DFT results

- aqueous GeH-Ge at a corner of a ten-atom cage cut from germanium and capped with H, as on a (111) face, before any attack on the bond shown by the dash: ωB97M-V/SMD//B3LYP-D4 WBI(Ge–Ge_leaving) 0.98, IAO atomic charge at the Ge centre 0.04 e, IAO charge q(Ge) of the leaving atom 0.17 e, HOMO energy -8.899 eV, LUMO energy (may be a diffuse state) 0.932 eV
- intermediate in the aqueous oxidation of the Ge-Ge bond of Ge(GeH3)2(OH)-GeH3 (a cluster model of germanium) by peracetic acid with HF, 3 further explicit waters, etchant at 1 mol/L, its parts already together, multistep oxidation; at this point: adduct: ωB97M-V/SMD//B3LYP-D4 WBI(Ge–Ge_leaving) 0.96, IAO atomic charge at the Ge centre 0.38 e, IAO charge q(Ge) of the leaving atom 0.30 e